Relaxed structures from a DFT study of the gas-phase oxidative addition Ir(Me-amd)(CO) + CH3OH → IrH(Me-amd)(CH3O)(CO); Me-amd: N,N'-dimethylacetamidinate

They can include metastable forms and fragments. Learned potentials proposed many of the starting structures.

A free molecule (6 C, 13 H, 1 Ir, 2 N and 2 O atoms, singlet), relaxed in ωB97X-D3(BJ):
24
pbc="F F F"
Ir 0.504 0.271 0.943
C -0.135 -2.316 -0.985
H 0.582 -2.543 -1.795
H -1.136 -2.655 -1.306
H 0.155 -2.902 -0.102
N -0.124 -0.923 -0.622
C -0.573 0.09 -1.36
C -1.262 -0.075 -2.682
H -1.427 0.886 -3.186
H -2.236 -0.568 -2.538
H -0.657 -0.718 -3.339
N -0.316 1.218 -0.722
C -0.742 2.551 -1.047
H 0.109 3.248 -0.978
H -1.517 2.902 -0.342
H -1.154 2.618 -2.066
C 1.289 -1.195 3.417
H 1.145 -2.171 3.916
H 0.824 -0.419 4.056
H 2.376 -0.994 3.375
O 0.724 -1.249 2.134
C 0.812 1.64 2.148
O 0.981 2.538 2.844
H 1.776 0.768 0.237

The reactants' complex (6 C, 13 H, 1 Ir, 2 N and 2 O atoms, singlet), relaxed in ωB97X-D3(BJ):
24
pbc="F F F"
Ir -0.488 0.865 0.395
C 0.335 -2.387 0.874
H 0.135 -3.174 0.123
H 1.281 -2.646 1.388
H -0.468 -2.439 1.624
N 0.357 -1.066 0.302
C 1.18 -0.7 -0.679
C 2.177 -1.618 -1.323
H 2.766 -1.115 -2.1
H 1.656 -2.475 -1.776
H 2.865 -2.015 -0.561
N 0.967 0.572 -0.967
C 1.589 1.399 -1.961
H 2.049 2.284 -1.489
H 0.841 1.761 -2.686
H 2.374 0.862 -2.517
C -0.887 2.609 0.107
O -1.099 3.728 -0.126
C -3.279 0.92 1.722
H -3.895 0.678 2.603
H -3.367 1.987 1.466
H -3.598 0.317 0.865
O -1.909 0.57 1.983
H -1.582 1.083 2.732
